Simulation summary

When BaSr3Mg2P4 [Cm] is calculated with r²SCAN, the mean interatomic distance between phosphorus and its 2 nearest neighbouring atoms is 2.674 Å.